Calculated properties

Task: estimate the r²SCAN result for the Si adatom on Ni/Si-terminated δ-Ni2Si(001) (lowest-energy termination, no surface reconstruction) (remark: this method missed its lab check on pure metals' adatoms; its lowest form is Ni vacancy plus Si adatom plus Ni adatom; this ideal face wouldn't be stable in equilibrium).
Answer: saddle-point energy for hopping across [010], referenced to the unreconstructed defect 0.74 eV